{"formula": "Sr₂PbO₄ (strontium orthoplumbate)", "sg": "Pbam", "xc": "r2SCAN", "root mean square displacement (RMSD) of O along the crystallographic a axis at 298 K [Å]": 0.084, "root mean square displacement (RMSD) of O along the crystallographic b axis at 298 K [Å]": 0.087, "root mean square atomic displacement (O, ∥ c, 298 K) [Å]": 0.086}